Compound & Symmetry & System & Functional & Remark & Substitution energy [eV] \\
\hline
Pd3Se2 & No. 63 & S_Se (8-fold site), 1 of 12 replaced & r²SCAN+SOC & doubtful: it includes the strain energy of another functional's geometry & 0.21 \\